Calculated properties

| Compound | System | Theory | Remark | ¹⁷O C_Q [MHz] |
|---|---|---|---|---|
| amorphous InGaZnO4 (cooled at 3 K/ps) | O atom (bonded to 2 In and 1 Zn; 2.99 Å from the defect) at an O vacancy holding one H (charge +1; as H on metal; the missing O was bonded to 1 In, 1 Ga and 2 Zn; nearest metals Ga at 1.9 Å, Zn at 2.1 Å, Zn at 2.5 Å, In at 2.6 Å and Ga at 3.5 Å) | LAK on r2SCAN geometries | such values missed their lab check; a learned potential made the glass | 5.23 |